RPBE//r2SCAN+rVV10 run on α-cristobalite SiO2(101) with 4.9 single silanols per nm², reaction O-SiMe2(OMe)* + H2O → O-SiMe2(OH)* + MeOH (co-reactant's ligand exchange; following O-H* + SiMe2(OMe)2 → O-SiMe2(OMe)* + MeOH; the grafted Si is bonded to one O of the surface), 1.63 nm² cell (remark: r2SCAN+rVV10 missed its lab check on barriers; a higher saddle may lie on the way) finished: activation barrier (from the adsorbed state) = 1.62 eV, transition-state energy (relative to the separated reactants) = 1.20 eV, reverse barrier (from the adsorbed products) = 1.62 eV